DFT results

GGA-PBEsol gives Pt2Mo-type VNi2 a lowest q = 0 optical phonon frequency ν_opt (minus sign if imaginary) of 190.4 cm^-1.
HSE06 hybrid DFT gives the Y-Pd-Hg compound Y3PdHg2 (P-3m1) a lowest q = 0 optical phonon frequency ν_opt (minus sign if imaginary) of 29.15 cm^-1.
GFN1-xTB (tight binding) gives SiGe7 (P-4m2) (-2% uniaxial strain along [110]) a lowest q = 0 optical phonon frequency ν_opt (minus sign if imaginary) of 53.79 cm^-1.
GGA-PBEsol gives Mg5S2Se3 (Imm2) a lowest q = 0 optical phonon frequency ν_opt (minus sign if imaginary) of 51.46 cm^-1, a ⟨ε∞⟩ of 4.529 and an orientationally averaged refractive index in the long-wavelength limit of 2.128.
rVV10 gives paraguanajuatite (bismuth selenide) (uniaxial [0001] strain of -3%) a lowest q = 0 optical phonon frequency ν_opt (minus sign if imaginary) of 41.57 cm^-1.
r2SCAN meta-GGA gives ordered Hg0.4Zn0.6Se0.8Te0.2 (R3m) a lowest q = 0 optical phonon frequency ν_opt (minus sign if imaginary) of 16.90 cm^-1.
r2SCAN meta-GGA gives ordered Rb0.25K0.75NaS (I4mm) a lowest q = 0 optical phonon frequency ν_opt (minus sign if imaginary) of 71.69 cm^-1, a ⟨ε∞⟩ of 3.259, an orientationally averaged refractive index in the long-wavelength limit of 1.805 and an optical birefringence (extraordinary minus ordinary) of 0.007.
r2SCAN meta-GGA predicts that the rubidium actinium selenide RbAcSe2 (P63/mmc) (in the unit cell of RbAcTe2) has a lowest q = 0 optical phonon frequency ν_opt (minus sign if imaginary) of 12.62 cm^-1, a ⟨ε∞⟩ of 4.114, an orientationally averaged refractive index in the long-wavelength limit of 2.028 and an optical birefringence (extraordinary minus ordinary) of -0.241.
GGA-PBEsol gives the niobium zirconium titanium nitride NbZr3Ti2N6 (P-3m1) a lowest q = 0 optical phonon frequency ν_opt (minus sign if imaginary) of 102.0 cm^-1.
GGA-PBEsol gives the Y-Hf-In-Ga compound YHfInGa (F-43m) a lowest q = 0 optical phonon frequency ν_opt (minus sign if imaginary) of 108.8 cm^-1.
HISS gives KNaSbH (P3m1) a lowest q = 0 optical phonon frequency ν_opt (minus sign if imaginary) of 53.17 cm^-1.
GGA-PBEsol predicts that Ga2NAs (P3m1) (+0.5% biaxial strain in the (11-20) plane) has a lowest q = 0 optical phonon frequency ν_opt (minus sign if imaginary) of 46.72 cm^-1.
HSE06 hybrid DFT gives Zr6NiGa2 (P-62m) (at 2 GPa) a lowest q = 0 optical phonon frequency ν_opt (minus sign if imaginary) of 109.3 cm^-1.
PET-MAD-S 1.6 (machine-learned potential) gives the magnesium lithium gallium sulfide Mg2LiGaS4 (I-42m) a lowest q = 0 optical phonon frequency ν_opt (minus sign if imaginary) of 124.3 cm^-1.
r2SCAN meta-GGA predicts that the Nb-Co-Ni compound NbCo2Ni (P4/mmm) has a lowest q = 0 optical phonon frequency ν_opt (minus sign if imaginary) of 178.1 cm^-1.
EAM (force field) gives the Zr-Mo compound Zr3Mo (Immm) a lowest q = 0 optical phonon frequency ν_opt (minus sign if imaginary) of -69.06 cm^-1.
PET-OMAD-S (machine-learned potential) predicts that the strontium gold antimonide Sr2AuSb (Amm2) has a lowest q = 0 optical phonon frequency ν_opt (minus sign if imaginary) of 56.61 cm^-1.
HSE06 hybrid DFT predicts that Nb2VMn (Fm-3m) (remark: doubtful: a missing or small moment may come from starting with too little spin, or none) has a lowest q = 0 optical phonon frequency ν_opt (minus sign if imaginary) of 225.1 cm^-1.
r2SCAN meta-GGA predicts that La4Se3O4 (Amm2) (-2.4% (010) biaxial strain, out-of-plane dimension fixed) has a lowest q = 0 optical phonon frequency ν_opt (minus sign if imaginary) of 34.06 cm^-1 and an orientationally averaged refractive index in the long-wavelength limit of 2.932.
HSE06 hybrid DFT predicts that the tantalum tin selenide TaSnSe2 (P-6m2) (under uniaxial strain of -2.25% in the [1-100] direction, other dimensions fixed) has a lowest q = 0 optical phonon frequency ν_opt (minus sign if imaginary) of 31.63 cm^-1.
rVV10 gives ZrSSe (P21/m) (-1.5% isotropic strain within the (100) plane) a lowest q = 0 optical phonon frequency ν_opt (minus sign if imaginary) of 65.74 cm^-1.
PET-MAD-S 1.6+D3(BJ) (machine-learned potential) predicts that α-As2Te3 (C2/m) (-2% biaxial strain in the (001) plane) has a lowest q = 0 optical phonon frequency ν_opt (minus sign if imaginary) of 38.27 cm^-1.
HSE06 hybrid DFT predicts that ordered BeTe0.75Se0.25 (Amm2) (+1% isotropic strain within the (010) plane) has a lowest q = 0 optical phonon frequency ν_opt (minus sign if imaginary) of 32.37 cm^-1.
HSE06 hybrid DFT predicts that the manganese nitride Mn6N (P-31m) (+1.6% (0001) biaxial strain, out-of-plane dimension fixed) has a lowest q = 0 optical phonon frequency ν_opt (minus sign if imaginary) of -60.31 cm^-1.
HSEsol predicts that the Mn-Pd compound Mn7Pd (Im-3m) has a lowest q = 0 optical phonon frequency ν_opt (minus sign if imaginary) of -39.09 cm^-1.
rVV10 gives Pb2S3 (R-3m) (on the lattice of Sn2S3) a lowest q = 0 optical phonon frequency ν_opt (minus sign if imaginary) of 41.25 cm^-1.
PET-MAD-S 1.6+D3(BJ) (machine-learned potential) predicts that ordered Ba0.5Sr0.5SO4 (R-3) (P = 5 GPa) has a lowest q = 0 optical phonon frequency ν_opt (minus sign if imaginary) of 23.18 cm^-1.
r2SCAN meta-GGA gives Tl2HSBr (P21/m) (uniaxial [100] strain of -2%) a lowest q = 0 optical phonon frequency ν_opt (minus sign if imaginary) of 23.08 cm^-1, a ⟨ε∞⟩ of 5.701 and an orientationally averaged refractive index in the long-wavelength limit of 2.388.
PET-OMat-S (machine-learned potential) predicts that PtSi4C4Sn (P3m1) (+1.5% isotropic strain within the (11-20) plane) has a lowest q = 0 optical phonon frequency ν_opt (minus sign if imaginary) of 53.51 cm^-1.
GGA-PBEsol predicts that the lanthanum gold sulfide LaAuS2 (P21/m) (uniaxial [100] strain of +3.6%) has a lowest q = 0 optical phonon frequency ν_opt (minus sign if imaginary) of 12.17 cm^-1, a ⟨ε∞⟩ of 6.324 and an orientationally averaged refractive index in the long-wavelength limit of 2.515.
r2SCAN meta-GGA gives the cesium silver chloride Cs2AgCl7 (I4/mmm) (uniaxial [001] strain of +1.6%) a lowest q = 0 optical phonon frequency ν_opt (minus sign if imaginary) of 36.17 cm^-1.
GGA-PBEsol gives the Ca-Pd compound Ca2Pd (I4/mmm) a lowest q = 0 optical phonon frequency ν_opt (minus sign if imaginary) of 100.7 cm^-1, a phonon contribution to the basal-plane electrical resistivity at room temperature of 11.57 μΩ·cm, a phonon-limited electrical resistivity ρc at room temperature of 8.178 μΩ·cm, an electron-phonon coupling constant λ of 0.138 and an average distance an electron travels between collisions at room temperature of 20.13 nm.